{"formula": "hexagonal zirconium(10-11)/C49 hafnium digermanide (001) interface", "xc": "r2SCAN+rVV10", "work of separation [J/m²]": 3.81, "shortest distance across [Å]": 2.65, "contact potential [eV]": -0.342}
{"formula": "R-3c NdAlO3(10-11) on R-3c Al2O3(01-12), fit 2", "xc": "r2SCAN+rVV10", "work of separation [J/m²]": 1.87, "shortest distance across [Å]": 1.83, "interface dipole [eV]": -2.01}
{"formula": "3C-Ag(100)/tetragonal Ti5Si4(001) interface", "xc": "r2SCAN+rVV10", "work of separation [J/m²]": 2.47, "shortest distance across [Å]": 2.52, "contact potential [eV]": 0.638}
{"formula": "tetragonal cadmium germanium arsenide (100)/cubic magnesium selenide (100) interface", "xc": "r2SCAN+rVV10", "work of separation [J/m²]": 0.411, "shortest distance across [Å]": 2.49, "interface dipole [eV]": 0.642}
{"formula": "Sb on CdTe(110)", "xc": "DFT-r2SCAN", "interface energy [J/m²]": 0.525}
{"formula": "WC-type zirconium monotelluride (10-10)/monoclinic zirconium tritelluride (001) interface", "xc": "r2SCAN+rVV10", "work of separation [J/m²]": 0.360, "shortest distance across [Å]": 3.92, "contact potential [eV]": -0.217}
{"formula": "Ti3Ru in contact with amorphous alumina", "xc": "r2SCAN with HSE06 band edges", "remark": "a learned potential made the glass; doubtful", "hole barrier [eV]": 4.70}
{"formula": "hexagonal rhenium(10-11)/D0a Cu3Al(001) interface", "xc": "r2SCAN+rVV10", "work of separation [J/m²]": 4.34, "shortest distance across [Å]": 2.49, "contact potential [eV]": 0.622}
{"formula": "ordered BeGeAs0.5P1.5", "sg": "C2", "xc": "DFT-r2SCAN", "calculated band gap [eV]": 1.04}
{"formula": "titanium dioxide (100) [P42/mnm]/tetragonal germanium dioxide (100) interface", "xc": "r2SCAN+rVV10", "work of separation [J/m²]": 2.74, "shortest distance across [Å]": 1.89, "interface dipole [eV]": -0.967}
{"formula": "Ti4N5", "sg": "I4/m", "xc": "DFT-r2SCAN", "shear modulus [GPa]": 169, "Young's modulus [GPa]": 409}
{"formula": "Fd-3m LaRh2(110) on R3c BiFeO3(11-20)", "xc": "r2SCAN+rVV10 with HSE06 band edges", "remark": "this method failed a lab check: a barrier's change between two metals on one substrate", "electron barrier [eV]": 1.06, "hole barrier [eV]": 2.32}
{"formula": "monoclinic tantalum pentoxide (100)/tetragonal CuBSe2(103) interface", "xc": "r2SCAN+rVV10", "work of separation [J/m²]": 0.563, "shortest distance across [Å]": 1.94, "interface dipole [eV]": -0.0313}
{"formula": "rhombohedral bismuth(0001)/cubic carbon(111) interface", "xc": "r2SCAN+rVV10", "shortest distance across [Å]": 2.40, "interface dipole [eV]": -1.13}
{"formula": "cubic ScPtSb(110)/orthorhombic indium monosulfide (010) interface, fit 2", "xc": "r2SCAN+rVV10", "work of separation [J/m²]": 1.34, "shortest distance across [Å]": 2.50, "interface dipole [eV]": -1.45}
{"formula": "Pm-3m YMg(100) on Pnma ZrPtGe(100)", "xc": "r2SCAN+rVV10", "work of separation [J/m²]": 3.62, "shortest distance across [Å]": 2.89, "contact potential [eV]": -2.02}
{"formula": "Pna21 MgSiN2(010) on P63/mmc WS2(0001)", "xc": "r2SCAN+rVV10", "work of separation [J/m²]": 0.358, "shortest distance across [Å]": 2.94, "interface dipole [eV]": 0.0921}
{"formula": "Cmc21 Rb2Se3(010) on Cmc21 Bi2SiO5(100)", "xc": "r2SCAN+rVV10", "work of separation [J/m²]": 0.601, "shortest distance across [Å]": 2.75, "interface dipole [eV]": -1.26}
{"formula": "P63/mmc InGaO3(11-20) on Fm-3m CaSe(100)", "xc": "r2SCAN+rVV10", "work of separation [J/m²]": 1.72, "shortest distance across [Å]": 2.31, "interface dipole [eV]": 0.320}
{"formula": "tetragonal PZT 50/50 (100) [perovskite (110)]/cubic zinc aluminate (110) heterojunction, fit 2", "xc": "r2SCAN+rVV10 with HSE06 band edges", "valence offset (film less substrate) [eV]": 0.554}
{"formula": "3C-Ag(110)/orthorhombic silver sulfate (011) interface, fit 2", "xc": "r2SCAN+rVV10", "remark": "this method failed a lab check: work of separation", "work of separation [J/m²]": 1.40}
{"formula": "body-centered cubic tantalum(100)/K2NiF4-type Ba2ZrS4(001) interface", "xc": "r2SCAN+rVV10", "shortest distance across [Å]": 2.44, "interface dipole [eV]": 1.47}
{"formula": "GaS on MoTeSe", "xc": "r2SCAN+rVV10 with HSE06 band edges", "remark": "this method failed a lab check: barrier for holes", "hole barrier from the lower sheet into the upper [eV]": 1.06}
{"formula": "orthorhombic calcium orthostannate (010)/cubic thorium dioxide (111) interface", "xc": "r2SCAN+rVV10", "work of separation [J/m²]": 1.64, "shortest distance across [Å]": 2.06, "interface dipole [eV]": 0.973}
{"formula": "cubic sodium chloride (100)/orthorhombic bismuth metasilicate (110) interface, fit 3", "xc": "r2SCAN+rVV10", "work of separation [J/m²]": 0.343, "shortest distance across [Å]": 2.22, "interface dipole [eV]": 0.630}
{"formula": "fcc copper(110)/rhombohedral zinc hexafluorostannate (01-12) Schottky contact", "xc": "r2SCAN+rVV10 with HSE06 band edges", "remark": "this method failed a lab check: a barrier's change between two metals on one substrate", "electron barrier [eV]": 0.151, "hole barrier [eV]": 6.17}
{"formula": "cubic thallium hexachloroplatinate (100)/monoclinic lanthanum oxyorthosilicate (010) interface", "xc": "r2SCAN+rVV10", "work of separation [J/m²]": 0.452, "shortest distance across [Å]": 2.31, "interface dipole [eV]": -0.0276}
{"formula": "3C-Ag(111)/cubic aluminum phosphide (111)A interface", "xc": "r2SCAN+rVV10", "remark": "this method failed a lab check: work of separation", "work of separation [J/m²]": 1.23}
{"formula": "cubic LaPd3(111)/orthorhombic SrCaGe(100) interface", "xc": "r2SCAN+rVV10", "remark": "this method failed a lab check: work of separation", "work of separation [J/m²]": 1.32}
{"formula": "hexagonal KSnAs(10-10)/cubic zinc telluride (100) heterojunction, fit 2", "xc": "r2SCAN+rVV10 with HSE06 band edges", "valence offset (film less substrate) [eV]": 1.34, "conduction offset (film less substrate) [eV]": 0.165}
{"formula": "body-centered cubic lithium(110)/body-centered cubic molybdenum(110) interface, fit 2", "xc": "r2SCAN+rVV10", "work of separation [J/m²]": 2.16, "shortest distance across [Å]": 2.69, "contact potential [eV]": -1.42}
{"formula": "Au on ZnS(110)", "xc": "DFT-r2SCAN", "interface energy [J/m²]": 1.05}